Calculated properties

1. InGaZnO₄ (amorphous, low density, 4.75 g/cm³), In atom (bonded to 5 O; 3.56 Å from the defect) at an O vacancy holding one H (charge +1; as H on metal; the missing O was bonded to 1 In, 1 Ga and 1 Zn; nearest metals In at 2.0 Å, Zn at 2.0 Å, Ga at 3.4 Å, In at 3.6 Å and Zn at 4.1 Å): r2SCAN (remark: such values missed their lab check, which had only other elements; a learned potential made the glass; the sign means little, as η is near 1) QCC C_Q for In-115 107 MHz, EFG asymmetry parameter η 0.90
2. a-InGaZnO (In:Ga:Zn = 3:1:2), In atom (bonded to 6 O; 3.89 Å from the defect) at interstitial H (charge -1; as a hydroxyl; nearest metals Zn at 2.5 Å, Ga at 2.6 Å, Zn at 2.6 Å, Zn at 2.6 Å and In at 2.7 Å): HSE06 on r²SCAN geometries (remark: such values missed their lab check, which had only other elements; a learned potential made the glass; it may ionize in a larger cell; metals trap two of the electrons, and in HSE06 such forms are almost never as stable as charge +1; includes a lasting rearrangement of the glass; the sign means little, as η is near 1) QCC C_Q for In-115 177 MHz
3. amorphous In-Zn oxide (In:Zn = 5:1), In atom (bonded to 4 O; 3.47 Å from the defect) at interstitial H (charge -1; as H on metal; nearest metals Zn at 1.6 Å, In at 1.9 Å, In at 2.9 Å, Zn at 3.1 Å and In at 3.5 Å): HSE06 on r²SCAN geometries (remark: such values missed their lab check, which had only other elements; a learned potential made the glass; usually not the lowest form at this charge; the sign means little, as η is near 1) QCC C_Q for In-115 344 MHz
4. amorphous In-Ga-Zn oxide (In:Ga:Zn = 1:3:2), In atom (bonded to 5 O; 2.67 Å from the defect) at interstitial H (charge +1; as a hydroxyl; nearest metals Ga at 2.4 Å, In at 2.7 Å, In at 2.7 Å, Ga at 3.0 Å and Zn at 3.3 Å): LAK on r²SCAN geometries (remark: such values missed their lab check, which had only other elements; a learned potential made the glass; the sign means little, as η is near 1) QCC C_Q for In-115 -168 MHz